Calculated properties

ScAu, (110) film, about 14 Å thick, with Ti for the outermost Sc | HSE06 | calculated E$_g$ 0.0 eV
ScTeSe (space group Cmcm) | r2SCAN+rVV10 | enthalpy of formation -1.4 eV/atom
SrAs$_2$S$_4$ (space group P1) | PBEsol | modulus of rigidity (Hill average) 8.91 GPa | aggregate Young's modulus Y (VRH) 23.52 GPa | ν$_{VRH}$ 0.319 | polycrystalline longitudinal elastic wave velocity v$_l$ 3.106 km/s | transverse elastic wave velocity in the polycrystal 1.600 km/s | θ$_D$^el 182.6 K
CoTiAs (space group Pnma), Ti-site vanadium, 1 in 8 | r2SCAN | substitution energy 1.1 eV